DFT results

bond scission of adsorbed SiH2F that gives SiHF* and H* on tungsten (110); optB88-vdW//rev-vdW-DF2 (remark: the same calculation in rev-vdW-DF2 missed its lab check); activation energy (Ea) relative to the adsorbed reactant state: 0.05 eV
Pt(111)/amorphous ZrO2/Pt(111) stack, Zr atom (bonded to 6 O at 2.04 to 2.45 Å and 1 Pt at 2.81 Å; 2.8 Å into the amorphous ZrO2 from the electrode's outer plane) in a stack; DFT-r2SCAN (remark: one small model of the interface); ground-state net Bader charge on the zirconium atom: 2.54 e; number of extra electrons on the core-ionised atom in bands within approximately 1 eV of the Fermi level: 0.18
bis(N,N'-diisopropylacetamidinato)iron adsorbed on α-cristobalite SiO2(101) with 4.9 single silanols per nm², coverage 0.61 per nm², intact; r2SCAN+rVV10; E_def,surf: 0.33 eV; adsorbate preparation energy: 0.36 eV; interaction energy of the deformed adsorbate and surface: -1.92 eV; nonlocal correlation contribution to the adsorption energy (dispersion): -0.77 eV
monoclinic ZrO2 in P21/c, V_O-C_O complex, charge -1, spin 1/2, on the O site with 4 Zr at a mean 2.21 Å and the O site with 3 Zr at a mean 2.09 Å, about C1 symmetry, nucleus: Zr with 7 O at 2.06 to 2.28 Å, 3.39 Å from the atom with the most spin; r2SCAN on HSE06 geometries (remark: not checked against measurements); quadrupole interaction constant eQV_zz/h for zirconium-91: -24.5 MHz
octafluorocyclobutane adsorbed on fluorinated monoclinic HfO2(001), with 7.6 bridging F per nm², molecularly adsorbed at 0.95 per nm²; r2SCAN+rVV10 (remark: not checked against measurements; one of several forms of this termination; the surface is metastable, as it has a lower form); E_ads (negative for stable adsorption): -0.64 eV
MoCp adsorbed on Si-terminated tetragonal MoSi2(112); rev-vdW-DF2 (remark: this method missed its lab check); formation energy with Mo(s), CH4(g) and H2(g) as reference states: 3.36 eV
clean Si(111)-2×2 with adatoms, band of the antisymmetric Ge-H stretch of GeH3 bonded to Si (2 modes per cell) at the reacting site after the step GeH4(g) → GeH3* + H* (at an adatom and the nearest rest atom (bare Si and bare Si)), A_cell = 1.5 nm²; rev-vdW-DF2 (remark: not checked against measurements; the product may have lower forms); IR intensity per cell from the dynamic dipole normal to the surface: 0.7 km/mol
substitutional F at the O site in a-InGaZnO with In:Ga:Zn = 3:2:1, at an O position whose bonds measured 1.88 and 1.89 Å to Ga and 2.25 and 2.29 Å to In before the defect was created; DFT-HSE06 (remark: a learned potential made the glass; not checked against measurements; one site in one model); reaction energy ΔE for V_O (charge 0) + ½F2 → filled site (charge +1) with EF at the conduction band minimum (negative if favourable): -4.26 eV; reaction energy ΔE for V_O (charge +2) + ½F2 → filled site (charge +1) with EF at the conduction band minimum (negative if favourable): -4.67 eV